Computed values

TaPt6Zn (No. 225), face: (1 0 0)
functional: DFT (r2SCAN)
area-averaged γ of the equilibrium crystal shape (ECS): 2.04 J/m2
equilibrium crystal shape (ECS) flatness: 1
degree of elongation of the equilibrium particle shape: 1
sphericity of the equilibrium crystal shape: 0.94
formation energy of a 5-nanometer particle: -0.349 eV/atom
contribution of {100} to the surface area of the equilibrium crystal shape (ECS): 6 %

wurtzite-stannite Cu2CdSiS4
functional: r2SCAN+rVV10
area-averaged γ of the equilibrium crystal shape (ECS): 0.554 J/m2
formation energy of a 5-nanometer particle: -0.554 eV/atom

TlPd2Se3 (No. 164)
functional: DFT (PBEsol)
area-averaged γ of the equilibrium crystal shape (ECS): 0.329 J/m2
percentage area of the main crystallographic form in the equilibrium habit: 64 %
equilibrium crystal shape (ECS) flatness: 4.08
degree of elongation of the equilibrium particle shape: 1
sphericity of the equilibrium crystal shape: 0.65
formation energy of a 5-nanometer particle: -0.311 eV/atom

Co2CuSnGe (P-6m2)
functional: r2SCAN+rVV10
remark: with most of the surface rearranged
area-averaged γ of the equilibrium crystal shape (ECS): 1.28 J/m2
equilibrium crystal shape (ECS) flatness: 1
degree of elongation of the equilibrium particle shape: 1.01
sphericity of the equilibrium crystal shape: 0.95
formation energy of a 5-nanometer particle: 0.253 eV/atom